First-principles data

## monoclinic La3AsS3 (P21/m, No. 11), uniaxial [001] strain of -0.8%
TASK results
computed smallest valence-to-conduction band gap at the same k-point: 1.162 eV

## AlInTa2O8 (Cm)
HSE06 hybrid DFT results
computed smallest valence-to-conduction band gap at the same k-point: 6.036 eV

## monoclinic ordered Ga0.625Al0.375As (Cm, No. 8)
PBE0@PBE results
computed smallest valence-to-conduction band gap at the same k-point: 2.216 eV

## monoclinic C4H4O2 (P21, No. 4), ε_biax = +3% in the (001) plane
GW (G₀W₀@PBEsol) results
computed smallest valence-to-conduction band gap at the same k-point: 6.897 eV